Calculated properties

Within PBE, monoclinic Cs2LiSbIBr5 in Cm, #8 (remark: doubtful: the cell and its end members may not have kept one structure) is found to have an energy of mixing from Cs2LiSbBr6 and Cs2LiSbI6 in the Amm2 structure of -3.279 meV/atom.